When Mg on Si's site in 4H-SiC (P63mc) (4H polytype, quasi-cubic (k) Si site, charge -2, no free-carrier scattering, 1e20 defects/cm³, 300 K, relaxation-time approximation) is calculated with PBEsol (partly with r2SCAN force constants) + T-matrix and Boltzmann transport (remark: the same calculation in r2SCAN missed its lab check on dopants that give free carriers; the defect's scattering is probably a little low), the frequency below which phonons carry 50% of the heat is 3.9 THz and the phonon mean free path Λ corresponding to a normalized cumulative thermal conductivity of 50% is 1000 nm.

We ran PBEsol (partly with r2SCAN force constants) + T-matrix and Boltzmann transport on Li on Ga's site in ZnInGaO4 (R3m) (ordered model, charge -2, no free-carrier scattering, 1e20 defects/cm³, 300 K, relaxation-time approximation) (remark: the same calculation in r2SCAN missed its lab check on dopants that give free carriers; the defect's scattering is probably a little low; the real, disordered material conducts heat much less well) and found that its frequency below which phonons carry 50% of the heat is 1.5 THz and its phonon mean free path Λ corresponding to a normalized cumulative thermal conductivity of 50% is 200 nm.

We ran r2SCAN + T-matrix and Boltzmann transport on a substitutional sodium impurity (Na_C) in diamond (C) (defect density 1e20 cm-3, +1 charge state, 2 unpaired spins, 300 K, BTE-RTA, electron-phonon scattering not included) (remark: this method missed its lab check on dopants that give free carriers; leaves out scattering by the defect's spin or reorientation; rough, as its spin state depends on the k-points) and found that its frequency below which phonons carry 50% of the heat is 9.1 THz and its phonon mean free path Λ corresponding to a normalized cumulative thermal conductivity of 50% is 250 nm.

When Bi on Al's site in alpha-Al2O3 (neutral, 1e20 defects/cm³, 300 K, relaxation-time approximation) is calculated with PBEsol (partly with r2SCAN force constants) + T-matrix and Boltzmann transport (remark: the same calculation in r2SCAN missed its lab check; may not be converged in the phonon mesh), the frequency below which phonons carry 50% of the heat is 5.4 THz and the phonon mean free path Λ corresponding to a normalized cumulative thermal conductivity of 50% is 25 nm.